Simulation summary

Task: estimate the DLPNO-CCSD(T)/CBS//B3LYP-D4 plus ωB97M-V/SMD solvation result for the aqueous Ga(OH)2(H2O)-AsH2 + HCl reaction (Ga–As cleavage, GaAs cluster model) (3 extra explicit H2O, preassociated etchant at 1 mol/L, alternative to the lowest path found, direct route, no adduct) (remark: this method missed its lab check; the metal has fewer neighbors than in many solids, so may react far more easily than its film; the metal may hold too few waters; ωB97M-V's barriers on metals are below measured ones).
Answer: effective activation Gibbs energy at 25 °C (maximum rise above the lowest preceding minimum, reactants included) 89.4 kJ/mol

Q: What does DFT-HSE06 give for an O vacancy near the interface of orthorhombic Hf0.5Zr0.5O2(100) on amorphous Al2O3 (at a depth of 4.2 Å in amorphous Al2O3 from interface 1, 3-fold coordinated by Al) (remark: one site in one model; a metastable level; this method missed its lab check; includes rebonding)?
A: The optical charge transition level from +1 to 0 with respect to the VBM of orthorhombic-phase Hf0.5Zr0.5O2, positive upward is 5.26 eV, the ionic relaxation energy in charge state 0 after a vertical transition from charge state +1 is 1.65 eV, the optical charge transition level from 0 to +1 with respect to the VBM of orthorhombic-phase Hf0.5Zr0.5O2, positive upward is 1.47 eV, the ionic relaxation energy in charge state +1 after a vertical transition from charge state 0 is 2.14 eV and the offset ΔQ of the potential energy minima in the configuration coordinate diagram, +1/0 is 7.0 amu^½ Å.

Q: What does harmonic transition-state theory on rev-vdW-DF2 give for adsorbed CHCN → adsorbed CHC + adsorbed N on θ-CuAl2(101) with Al/Cu termination (remark: this method missed its lab check on barriers; the surface itself rearranges)?
A: The base-10 logarithm of the forward reaction rate constant in s⁻¹ at 200 °C is 0.8, the base-10 logarithm of the forward reaction rate constant in s⁻¹ at 300 °C is 2.9, the base-10 logarithm of the forward reaction rate constant in s⁻¹ at 400 °C is 4.4 and the log10 of the reverse rate coefficient in s⁻¹ per surface site at 300 °C, for unit coverages of the reacting species is 2.6.

Q: What does DFT-r2SCAN give for an In atom (bonded to 6 O; 3.88 Å from the defect) at an O vacancy holding one H (charge -1; as H on metal; the missing O was bonded to 4 In; nearest metals In at 2.0 Å, In at 2.3 Å, In at 2.3 Å, In at 2.3 Å and In at 3.6 Å) in amorphous oxide of In and Ga in the atomic ratio 3:1 (remark: such values missed their lab check, which had only other elements; a learned potential made the glass; it may ionize in a larger cell; metals trap two of the electrons, and in HSE06 such forms are almost never as stable as charge +1; the sign means little, as η is near 1)?
A: The ¹¹⁵In NMR quadrupolar coupling parameter C_Q is -212 MHz and the electric field gradient asymmetry parameter is 0.99.

Task: estimate the DD-r²SCAN result for Fe_Ga in CuAu-type InGaAs2 (net spin moment: 5 μB for charge 0, 4 μB for charge -1) (remark: such barriers missed their lab check, and real ones can be far lower).
Answer: classical barrier to electron trapping by the defect in charge state 0, from configuration-coordinate curves 0.04 eV, Eb (Marcus), electron capture, q = 0 0.04 eV, classical hole trapping barrier from configuration-coordinate potential energy curves, defect charge -1 before capture 0.43 eV and activation barrier for capture of a hole at charge -1, Marcus model 0.40 eV

Task: estimate the HSE06 on r²SCAN geometries result for an In atom (bonded to 5 O; to 4 O without the defect; 3.63 Å from the defect) at interstitial H (charge -1; as H on metal; nearest metals Zn at 1.7 Å, Zn at 1.7 Å, Zn at 2.5 Å, Zn at 2.7 Å and In at 3.0 Å) in amorphous In-Ga-Zn-O (In:Ga:Zn = 2:1:3) (remark: such values missed their lab check, which had only other elements; a learned potential made the glass; usually not the lowest form at this charge; includes a lasting rearrangement of the glass).
Answer: ¹¹⁵In NMR quadrupolar coupling parameter C_Q -273 MHz

Q: What does r²SCAN-D4//ωB97X-D3(BJ) give for the product complex of the gas-phase protolysis Ir(hfac)(CO)2 + CH3OH → Ir(CH3O)(CO)2 + Hhfac (singlet; Hhfac: hexafluoroacetylacetone (enol), hfac: hexafluoroacetylacetonate) (remark: not checked against measurements)?
A: The H − H(separated reactants) at 298 K is 64.8 kJ/mol.

Task: estimate the optB88-vdW//rev-vdW-DF2 result for NH2 adsorbed on the MeCp-precovered Ir(211) surface (1.6 MeCp/nm²) (in-plane cell area 1.82 nm²) (remark: the same calculation in rev-vdW-DF2 missed its lab check on clean surfaces).
Answer: formation energy with NH3(g) and H2(g) as reference states -1.11 eV